Simulation summary

* Rh(CH2CHCH2)3* + O* → Rh(CH2CHCH2)2(CH2CHCH)* + OH* step on the (100) surface of Rh: RPBE//rev-vdW-DF2 (remark: this method puts whole depositions too far uphill; a bond is so stretched that an adsorbate may be little more than its pieces) surface reaction energy ΔE, each adsorbate in its own cell -0.50 eV